Crystal, System, Functional, Result
"Pca2₁ ZrO₂ with 3.12% Mg on cation sites, compensated by vacancies on 1.56% of O sites", "clamped to the polar phase's (111) plane at -2% biaxial strain, in its own lowest orientation, one quasi-random Zr31MgO63 cell", r2SCAN+rVV10, mean Bader charge of Mg 1.77 e; mean Bader charge of Zr 2.68 e; mean Bader charge of O -1.35 e
"Pca2₁ HfO₂ with 3.12% Mg on cation sites, compensated by vacancies on 1.56% of O sites", "(111) film at -3% biaxial strain, one quasi-random Hf31MgO63 cell", r2SCAN+rVV10, mean Bader charge of Mg 1.76 e; mean Bader charge of Hf 2.72 e; mean Bader charge of O -1.37 e